Simulation summary

| compound | symmetry | method | remark | result |
|---|---|---|---|---|
| BaCdAsH | P4/nmm, no. 129 | r²SCAN+rVV10 | - | elastic shear modulus 26 GPa; modulus of elasticity 65 GPa |
| lithium tellurate (Li$_2$TeO$_4$) | P4$_1$22, no. 91 | r²SCANh | without LO-TO splitting | highest-frequency Γ mode without LO–TO splitting 807 cm-1 |
| Ta$_2$VC$_3$ | C2/m, no. 12 | r²SCAN, from the optical spectrum | - | Drude plasma frequency 3.45 eV |
| spinel magnesium thioaluminate (311) surface | - | r2SCAN meta-GGA | - | surface formation energy 0.70 J/m2 |
| Cu$_2$InAlSeS$_3$ | P1, no. 1 | HSE06 hybrid DFT | - | computed band gap 1.88 eV |
| Sr$_3$Si$_6$O$_9$N$_4$ | P3, no. 143 | r²SCAN with the gap of HSE06, with independent particles | - | extinction coefficient κ of the film at a wavelength of 365 nm 0.00; film n at 365 nm 1.76 |
| beta-lutetium borate | - | r²SCAN, averaged at 300 K, over all directions | - | average effective mass of holes 1.56 m_0 |
| Hf$_2$O(AsO$_4$)$_2$ | C2/m, no. 12 | r2SCAN meta-GGA | - | V/N 14.0 Å³ per atom |
| BaMg2Se3 | Immm | G0W0 from r²SCAN (with r²SCAN's spin-orbit coupling added) | - | computed minimum direct band gap (G0W0+SOC) 3.55 eV; computed minimum direct gap minus fundamental gap from G0W0 with spin-orbit coupling 0.35 eV |
| Ti$_3$Si (510) surface | P4$_2$/n, no. 86 | GGA-PBEsol | - | surface formation energy 2.26 J/m2 |
| Pr$_2$Ga$_2$I | P6$_3$/mmc, no. 194 | rev-vdW-DF2 | - | mass density 6.78 g/cm3; signed distance to the hull of all other phases (positive above) -20 meV per atom; density of states at the Fermi level 0.39 per eV per atom |
| Ca$_3$CdTe$_4$ | P$\bar{4}$3m, no. 215 | r²SCAN+rVV10 | - | bulk modulus B 31 GPa |